ωB97X-D3(BJ) run on gaseous TiF4(AsH3)⁻, doublet, anion of: (arsine)tetrafluorotitanium finished: largest F–Ti–F bond angle = 124 °